[DFT-HSE06] PtNi5 [P-6m2], lattice fixed to that of CoNi5: calculated band gap = 0.00 eV